First-principles data

* Fm3̄m PbSe(100)/R3̄m Sb₂Te₃(0001), fit 2: r2SCAN+rVV10 work of separation 0.342 J/m², shortest distance across 3.49 Å, interface dipole -0.0429 eV
* F4̄3m BeSe(110)/P4₂/mnm GeO₂(110), fit 2: r2SCAN+rVV10 work of separation 0.369 J/m², shortest distance across 1.57 Å, interface dipole -0.0348 eV
* Cmcm TiSi2(001) on P-62m Pd2Si(10-10): r2SCAN+rVV10 work of separation 3.27 J/m², shortest distance across 2.27 Å, contact potential -0.250 eV
* Pca21 ZrO2(110) on Pm-3m K3AuO(110): r2SCAN+rVV10 work of separation 1.72 J/m², shortest distance across 1.96 Å, interface dipole 3.95 eV
* Im3̄m Na(110)/I4/mmm ZrH₂(101), fit 2: r2SCAN+rVV10 work of separation 0.859 J/m², shortest distance across 2.31 Å, contact potential -0.896 eV
* P2₁2₁2₁ Ag₂SiO₃(001)/C2/c SrGa₄O₇(001): r2SCAN+rVV10 work of separation 1.76 J/m², shortest distance across 1.83 Å, interface dipole -0.266 eV
* Pmmn Cu₃Al(100)/P6₃/mmc V₂AlC(0001), fit 2: r2SCAN+rVV10 work of separation 4.31 J/m², shortest distance across 2.44 Å, contact potential 0.0328 eV
* P63mc AlN(11-20) on P63/mmc BaNiO3(10-10): r2SCAN+rVV10 work of separation 1.01 J/m², shortest distance across 1.95 Å, interface dipole 2.66 eV
* P6/mmm ScB₂(0001)/I4/mcm CoSn₂(100): r2SCAN+rVV10 work of separation 2.58 J/m², shortest distance across 2.38 Å, contact potential 1.28 eV
* Pnma SrCaSn(100)/P6₃mc ZnO(101̄0): r2SCAN+rVV10 work of separation 1.60 J/m², shortest distance across 2.27 Å, interface dipole -1.86 eV
* P6₃/mmc Hf(0001)/P6₃/mmc Zr(0001), fit 3: r2SCAN+rVV10 work of separation 3.68 J/m², shortest distance across 2.87 Å, contact potential 0.160 eV
* Pnma NdBO₃(101)/R3̄c Al₂O₃(011̄2): r2SCAN+rVV10 work of separation 1.88 J/m², shortest distance across 1.89 Å, interface dipole -1.75 eV